Calculated properties

orthorhombic ZnAg₃ (#44) was studied in PBEsol, where its near-Fermi-level density of states (DOS, window half-width ≈ 0.4 eV) equals 0.258 states/eV per atom, its directionally averaged bare plasma frequency equals 7.717 eV and its direction-averaged resistivity scaling figure of merit (ρ_0λ) equals 10.34 10⁻¹⁶ Ω m².
Within PET-OMAD-S (machine-learned potential), rhombohedral ZrTiTa₁₂ (#148) is found to have a second-order elastic constant C44 of 22.12 GPa, a highest Γ-point phonon frequency of the simulation cell of 200.8 cm-1 and an enthalpy of mixing ΔH_mix from the R3̄ end members TiTa₆ and ZrTa₆ of 1.647 meV/atom.
As substituting for Si in A15 V3Si (Pm-3n) (25% As) was studied in PBEsol (remark: doubtful), where its near-Fermi-level density of states (DOS, window half-width ≈ 0.4 eV) equals 1.062 states/eV per atom.
Within HSE06, monoclinic HfTiO₄(100) (#5) (7.3 Å thin film) is found to have a calculated lowest direct bandgap of 4.762 eV.
Within optB86b-vdW, α-SnO is found to have a calculated electronic band gap of 0.00 eV. In the lab, it shows a band gap of 0.7 eV.
Within PBEsol, tetragonal Cu₄Zn(110) (#87) (4.1 Å thin film) (remark: doubtful: it includes the strain energy of another functional's geometry) is found to have an E_surf of 1.92 J/m².
A two-dimensional (2D) nanosheet of trigonal SnO₂ (#164) (3-layer) was studied in PBE+D3(BJ), where its electron affinity equals 6.16 eV. In the lab, SnO2 (P42/mnm) shows an electron affinity of 4.9 eV.
monoclinic Nb₃SbO₁₀ (#8) was studied in PBEsol, where its ρ equals 4.715 g/cm3, its average nearest-neighbor distance equals 1.905 Å, its a-axis lattice constant equals 10.15 Å, its lattice constant b equals 3.819 Å, its lattice constant c equals 10.19 Å and its β (conventional cell) equals 91.14 °.